First-principles data

low quartz (SiO2), Al_Si-Na_i complex, charge -1, spin 1/2, about C1 symmetry, nucleus: O with 2 Si at 1.59 to 1.73 Å and 1 Na at 2.43 Å, 1.73 Å from the atom with the most spin by PBEsol on HSE06 geometries (remark: this charge is never the stable one) → isotropic ¹⁷O hyperfine coupling a -32.1 MHz, axial ¹⁷O hyperfine coupling b (A∥ = a + 2b) -2.32 MHz, quadrupole coupling eQVzz/h of ¹⁷O -4.87 MHz, net spin on the atom (in its Voronoi cell) 0.022 electrons
zircon-type ZrSiO4, P_Si-P_Si complex, charge +1, spin 1/2, about Cs symmetry, nucleus: O with 1 P at 1.52 Å and 2 Zr at 2.27 to 2.34 Å, 2.27 Å from the atom with the most spin by r2SCAN on HSE06 geometries (remark: this charge is never the stable one; in a test radical the isotropic part was over 25% off the all-electron value) → isotropic ¹⁷O hyperfine coupling a 3.04 MHz, axial ¹⁷O hyperfine coupling b (A∥ = a + 2b) -0.38 MHz
monoclinic HfO2, Ca_Hf-Vac_O complex, charge -1, spin 1/2, on the O site with 3 Hf at a mean 2.08 Å, about C1 symmetry, nucleus: O with 3 Hf at 2.09 to 2.22 Å and 1 Ca at 2.33 Å, 4.52 Å from the atom with the most spin by PBEsol on HSE06 geometries → isotropic ¹⁷O hyperfine coupling a -6.03 MHz, axial ¹⁷O hyperfine coupling b (A∥ = a + 2b) -2.77 MHz, quadrupole coupling eQVzz/h of ¹⁷O 1.89 MHz, net spin on the atom (in its Voronoi cell) 0.037 electrons
ordered Hf0.5Zr0.5O2 (Pc), W_Hf-H_i complex, polar orthorhombic phase, Hf and Zr in alternate (001) planes, charge +1, spin 1, about C1 symmetry, nucleus: O with 1 W at 2.07 Å, 2 Zr at 2.15 to 2.28 Å and 1 Hf at 2.23 Å, 2.07 Å from the atom with the most spin by HSE06 → isotropic ¹⁷O hyperfine coupling a 1.03 MHz, axial ¹⁷O hyperfine coupling b (A∥ = a + 2b) 2.30 MHz, net spin on the atom (in its Voronoi cell) 0.068 electrons, net p spin on the atom (in its PAW sphere) 0.019 electrons
alpha-Al2O3 (R-3c), N on O's site next to Zn on Al's site, charge -1, spin 1/2, about C1 symmetry, nucleus: O with 3 Al at 1.82 to 1.92 Å and 1 Zn at 1.96 Å, 2.9 Å from the atom with the most spin by DD-PBE0 on HSE06 geometries → isotropic ¹⁷O hyperfine coupling a -13.8 MHz, axial ¹⁷O hyperfine coupling b (A∥ = a + 2b) -4.48 MHz, quadrupole coupling eQVzz/h of ¹⁷O 2.33 MHz, net spin on the atom (in its Voronoi cell) 0.025 electrons
periclase (MgO), Re_Mg center, charge +1, spin 1, about D4h symmetry, nucleus: O with 5 Mg at 2.10 to 2.13 Å and 1 Re at 2.13 Å, 2.13 Å from the atom with the most spin, mean of 4 alike by PBEsol on HSE06 geometries → isotropic ¹⁷O hyperfine coupling a -0.21 MHz, axial ¹⁷O hyperfine coupling b (A∥ = a + 2b) -3.73 MHz, quadrupole coupling eQVzz/h of ¹⁷O -3.18 MHz, net spin on the atom (in its Voronoi cell) 0.052 electrons
α-quartz GeO2 (P3_121), Y_Ge-H_i complex, charge +1, spin 1/2, about C1 symmetry, nucleus: O with 1 Ge at 1.79 Å and 1 Y at 3.03 Å, with the most spin by r2SCAN on HSE06 geometries (remark: a lower, rearranged state exists; in a test radical the isotropic part was over 25% off the all-electron value) → isotropic ¹⁷O hyperfine coupling a -93.7 MHz, axial ¹⁷O hyperfine coupling b (A∥ = a + 2b) -134 MHz
rutile (TiO2), Y_Ti center, charge 0, spin 1/2, about C1 symmetry, nucleus: O with 3 Ti at 1.95 to 1.99 Å, 2.73 Å from the atom with the most spin by PBEsol on HSE06 geometries → isotropic ¹⁷O hyperfine coupling a -4.14 MHz, axial ¹⁷O hyperfine coupling b (A∥ = a + 2b) -6.30 MHz, net spin on the atom (in its Voronoi cell) 0.039 electrons
monoclinic Ga2O3, Ti_Ga-Zn_Ga complex, charge +1, spin 1/2, on the Ga site with 4 O at a mean 1.84 Å and the Ga site with 6 O at a mean 2.00 Å, about C1 symmetry, nucleus: O with 3 Ga at 1.87 to 2.01 Å, 2.43 Å from the atom with the most spin by DD-PBE0 on HSE06 geometries → isotropic ¹⁷O hyperfine coupling a -48.1 MHz, axial ¹⁷O hyperfine coupling b (A∥ = a + 2b) -35.7 MHz, quadrupole coupling eQVzz/h of ¹⁷O 1.62 MHz, net spin on the atom (in its Voronoi cell) 0.209 electrons
cubic In2O3, Mg_In-Mo_In complex, charge +1, spin 1/2, on the In site with 6 O at a mean 2.18 Å and the In site with 6 O at a mean 2.19 Å, about C1 symmetry, nucleus: O with 1 Mo at 1.97 Å and 3 In at 2.27 to 2.36 Å, 1.97 Å from the atom with the most spin by HSE06 → isotropic ¹⁷O hyperfine coupling a -3.03 MHz, axial ¹⁷O hyperfine coupling b (A∥ = a + 2b) -6.71 MHz, quadrupole coupling eQVzz/h of ¹⁷O 2.32 MHz, field-gradient asymmetry η 0.17, net spin on the atom (in its Voronoi cell) 0.043 electrons, net p spin on the atom (in its PAW sphere) 0.017 electrons
HfSiO4 (I41/amd), B on Si's site next to interstitial H, charge -1, spin 1/2, about C1 symmetry, nucleus: O with 1 Si at 1.65 Å and 2 Hf at 2.08 to 2.26 Å, 2.79 Å from the atom with the most spin by DD-PBE0 on HSE06 geometries (remark: this charge is never the stable one) → isotropic ¹⁷O hyperfine coupling a -46.6 MHz, axial ¹⁷O hyperfine coupling b (A∥ = a + 2b) -7.34 MHz, quadrupole coupling eQVzz/h of ¹⁷O 3.07 MHz, net spin on the atom (in its Voronoi cell) 0.054 electrons
C-type Y2O3, Ge_Y-H_i complex, charge -1, spin 1/2, on the Y site with 6 O at a mean 2.28 Å, about C1 symmetry, nucleus: O with 1 Ge at 1.93 Å and 3 Y at 2.24 to 2.41 Å, 1.93 Å from the atom with the most spin by PBEsol on HSE06 geometries (remark: this charge is never the stable one) → isotropic ¹⁷O hyperfine coupling a 0.02 MHz, axial ¹⁷O hyperfine coupling b (A∥ = a + 2b) -7.84 MHz, quadrupole coupling eQVzz/h of ¹⁷O -2.57 MHz, net spin on the atom (in its Voronoi cell) 0.055 electrons
monoclinic ZrO2, Mg_Zr-Y_Zr complex, charge 0, spin 1/2, about C1 symmetry, nucleus: O with 1 O at 1.32 Å, 1 Mg at 2.30 Å and 1 Zr at 2.32 Å, with the most spin by HSE06 → isotropic ¹⁷O hyperfine coupling a -41.7 MHz, axial ¹⁷O hyperfine coupling b (A∥ = a + 2b) -82.5 MHz, net spin on the atom (in its Voronoi cell) 0.462 electrons, net s spin on the atom (in its PAW sphere) 0.008 electrons, net p spin on the atom (in its PAW sphere) 0.389 electrons
zinc-blende GaAs (F-43m), O on As's site next to Si on As's site, charge -1, spin 1/2, about C1 symmetry, nucleus: O with 3 Ga at 1.98 to 2.04 Å, part of the defect, 3.05 Å from the atom with the most spin by DD-PBE0 on HSE06 geometries (remark: this charge is never the stable one) → isotropic ¹⁷O hyperfine coupling a -126 MHz, axial ¹⁷O hyperfine coupling b (A∥ = a + 2b) -5.82 MHz, quadrupole coupling eQVzz/h of ¹⁷O 6.64 MHz, net spin on the atom (in its Voronoi cell) 0.081 electrons
Si2N2O (Cmc21), P on Si's site next to P on Si's site, charge +1, spin 1/2, about C1 symmetry, nucleus: O with 1 P at 1.50 Å, 2.22 Å from the atom with the most spin by HSE06 (remark: this charge is never the stable one) → isotropic ¹⁷O hyperfine coupling a -232 MHz, axial ¹⁷O hyperfine coupling b (A∥ = a + 2b) -24.4 MHz, quadrupole coupling eQVzz/h of ¹⁷O -5.00 MHz, field-gradient asymmetry η 0.30, net spin on the atom (in its Voronoi cell) 0.170 electrons, net s spin on the atom (in its PAW sphere) 0.026 electrons
beta-Si3N4, O_N-Si_N complex, charge -1, spin 1/2, on the N site with 3 Si at a mean 1.74 Å and the N site with 3 Si at a mean 1.74 Å, about C1 symmetry, nucleus: O with 2 Si at 1.59 to 1.66 Å, part of the defect, 2.54 Å from the atom with the most spin by PBEsol on HSE06 geometries → isotropic ¹⁷O hyperfine coupling a -48.6 MHz, axial ¹⁷O hyperfine coupling b (A∥ = a + 2b) -7.18 MHz, quadrupole coupling eQVzz/h of ¹⁷O -4.21 MHz, net spin on the atom (in its Voronoi cell) 0.070 electrons